Q: What does DFT (PBEsol) give for BaSrIrO4 in I4mm (-3% biaxial strain in the (001) plane) (remark: doubtful)?
A: The E(ε) − E(0) is 31.05 meV per atom.